Calculated properties

Calculations on a Sr–Sr defect pair (Sr_Hf–Sr_Hf) in HfO2 (hafnium oxide) (Pca2_1) (charge 0, spin 1, about C1 symmetry, nucleus: Sr with 8 O at 2.31 to 3.09 Å, part of the defect, 3.35 Å from the atom with the most spin) with r²SCAN on HSE06 geometries (remark: the electron may be partly the host's own; the isotropic part lacks core polarization) yield an isotropic ⁸⁷Sr hyperfine coupling a of 0.10 MHz and an axial ⁸⁷Sr hyperfine coupling b (A∥ = a + 2b) of -0.03 MHz.
Calculations on F on O's site next to Sr on Zr's site in monoclinic ZrO2 (P21/c) (charge 0, spin 1/2, on the O site with 3 Zr at a mean 2.09 Å, about C1 symmetry, nucleus: Sr with 1 F at 2.30 Å and 6 O at 2.32 to 2.48 Å, part of the defect, 2.38 Å from the atom with the most spin) with HSE (remark: this charge is never the stable one; the isotropic part lacks core polarization) yield an isotropic ⁸⁷Sr hyperfine coupling a of -17.1 MHz and an axial ⁸⁷Sr hyperfine coupling b (A∥ = a + 2b) of -5.29 MHz.
Calculations on a substitutional Rh impurity at the Ti site in tetragonal strontium titanate (charge 0, spin 1/2, about C1 symmetry, nucleus: Sr with 12 O at 2.64 to 2.88 Å, 3.36 Å from the atom with the most spin) with DD-PBE0 on HSE06 geometries (remark: some of the distortion may be the host's own; the isotropic part lacks core polarization) yield an isotropic ⁸⁷Sr hyperfine coupling a of -0.61 MHz and an axial ⁸⁷Sr hyperfine coupling b (A∥ = a + 2b) of -0.21 MHz.